RPBE//rev-vdW-DF2 gives atomic F adsorbed on Al-terminated D023-ZrAl3(110) (remark: the same calculation in rev-vdW-DF2 missed its lab check on binding energies) a harmonic free energy of adsorption at 10 Pa (200 °C) of -4.27 eV, a harmonic free energy of adsorption at 10 Pa (300 °C) of -4.06 eV and a harmonic free energy of adsorption at 10 Pa (400 °C) of -3.85 eV.